## RhCl(PF3)2(ads) → RhCl(PF3)(ads) + PF3(ads) on B-covered Rh(111), initial B coverage 23.5 atoms nm⁻², in-plane cell area 1.57 nm²
harmonic transition-state theory on optB88-vdW//rev-vdW-DF2 results
remark: the same calculation in rev-vdW-DF2 missed its lab check on clean surfaces' barriers; the layer has a lower arrangement that the search missed; the barrier may be far too high, as the path may not begin at the reactant's lowest pose; the surface itself rearranges; the search may have missed a lower arrangement of the layer; may be too fast, as any rise to the separated fragments isn't counted
common logarithm of the reaction probability per molecule striking the surface from the gas at 300 °C: 0.0

## dissociation step *Ru(CO)5 → *Ru(CO)4 + *CO on the (0001) facet of Ru
harmonic transition-state theory on r²SCAN+rVV10//rev-vdW-DF2 results
remark: the same calculation in rev-vdW-DF2 missed its lab check on barriers; it probably has a faster way to split
common logarithm of the reaction probability per molecule striking the surface from the gas at 300 °C: 0.0